* ordered In0.75Ga0.25N (Pmmm), at a pressure of 3 GPa: PBE+D3(BJ) volume 14 Å³ per atom
* ordered Sn0.5Ge0.5Se (Pm): LDA (remark: doubtful) shear modulus (Hill average) 26.33 GPa, Young's modulus (Hill average) 67.17 GPa, Poisson's ratio (Hill average) 0.276, longitudinal speed of sound in a polycrystal 3.748 km/s, transverse speed of sound in a polycrystal 2.086 km/s, elastic Debye temperature 239.9 K
* Rb2Fe2As2O7 (Imm2): PBE+U energy of formation -1.8 eV per atom
* ZrSi4C5 (R3m): PBEsol (remark: doubtful: it includes the strain energy of another functional's geometry) energy of formation -0.1 eV per atom
* hafnium germanate (Cmmm): SevenNet-l3i5 (machine-learned potential) shear modulus (Hill average) 107.5 GPa, Young's modulus (Hill average) 275.6 GPa, Poisson's ratio (Hill average) 0.282, longitudinal speed of sound in a polycrystal 6.748 km/s, transverse speed of sound in a polycrystal 3.720 km/s, elastic Debye temperature 551.3 K
* Ca3PCl3 (Pm-3m): PBEsol (remark: without LO-TO splitting) top optical phonon 276 cm⁻¹
* CuAu3 (Pm-3m): PBE mean Fermi velocity 9.019 10⁵ m/s
* Ni7Si4 (P-6m2): WC density of states within about 0.4 eV of the Fermi level 0.479 states/eV per atom
* LiPSe2 (C2/m): r²SCAN+D3(BJ) elastic Debye temperature 247.6 K
* L12 FeNi3 (Pm-3m), +2% (001) biaxial strain, out-of-plane dimension fixed: CHGNet 0.3.0 (machine-learned potential) energy relative to the unstrained cell 6.552 meV/atom, mean in-plane stress, positive in tension 5.102 GPa
* indium(II) sulfide, 2D slab, uniaxial ΔL/L_0 = -0.75% along the in-plane direction orthogonal to a shortest lattice vector: HSE06@PBE calculated band gap 2.5 eV
* yttrium orthoniobate (P-4m2), at a pressure of 4 GPa: PBEsol lattice constant a 3.536 Å, lattice constant c 5.291 Å, density 6.172 g/cm³, mean distance to the nearest neighbour 2.085 Å, shortest distance from O to its first shell of neighbours 2.012 Å, longest distance from O to its first shell of neighbours 2.540 Å [experiment: YNbO4 (C2/c) at ambient pressure: density = 5.52 g/cm³]
* ordered Sn0.5Si0.5C (P3m1): PBEsol calculated band gap 1.6 eV
* ZrSSe, 2D slab: MS2 (remark: doubtful) mean electron mass 0.47 electron masses
* K2VF5 (C2/m): r²SCAN largest spin moment on one atom 1.840 μB
* HgZnSeTe (R3m), -1% uniaxial strain along [0001]: PBE mean transverse strain 0.271 %
* Ta6RhPt (P4/mmm): PBEsol density of states within about 0.2 eV of the Fermi level 0.824 states/eV per atom
* tungsten triselenide (P4/ncc): PW91 (remark: doubtful: it includes the strain energy of another functional's geometry) energy of formation -0.1 eV per atom
* InGaPAs (P3m1), ε_biax = -1.6% in the (0001) plane: MACE-MPA-0 (machine-learned potential) (remark: without LO-TO splitting) top optical phonon 303 cm⁻¹
* HfZrTi2Si4 (Pm): PBEsol energy of formation -0.9 eV per atom
* ordered W0.25Mo0.75N (P2/m): PBEsol shortest distance from W to its first shell of neighbours 2.155 Å, longest distance from W to its first shell of neighbours 2.156 Å
* SnPtS2Se2, 2D slab, uniaxial ΔL/L_0 = +0.5% along the in-plane direction orthogonal to a shortest lattice vector: r²SCAN (remark: doubtful) ionization potential 5.7 eV
* In3PAs2 (P3m1), +1% strain applied along the [0001] axis: PBE mean transverse strain -0.216 %
* ordered Cd0.5Zn0.5S (R3m): HSE06@PBE calculated band gap 2.4 eV